First-principles data

BaN4SrTi2 in I-4, tetragonal / r2SCAN-L / mixing enthalpy with respect to I-42d BaTiN2 and I-42d SrTiN2 13.20 meV per atom